Simulation summary

transition-state theory on HSE06-D3(BJ)//r2SCAN+rVV10 run on OH-terminated amorphous SiO2 (4.1 OH nm⁻²), tetrakis(dimethylamido)hafnium adsorbed on a full inhibitor layer of dichlorodimethylsilane (bound by SiMe2Cl2 + H* → SiC2H6Cl* + HCl; 2.8 per nm²), less one molecule per cell,, 10 Pa gas pressure, 1.45 nm² cell (remark: not checked against measurements; one patch of a glass that a learned potential made; the slab has a lower form; with estimated vibrations) finished: log10 of the equilibrium fractional coverage by the intact molecule at 250 °C, ignoring reactions = -7.3